DFT results

## Mn3Ta2O8 (I41/a)
r2SCAN+rVV10 results
spin moment at the Mn site: 4.20 μB

## manganese iodide (P-3m1)
BLYP results
remark: it relaxed far from the starting structure
spin moment at the Mn site: 4.45 μB
expt.: ordered moment 4.6 μB (CdI2 type, for Mn, helimagnetic phase)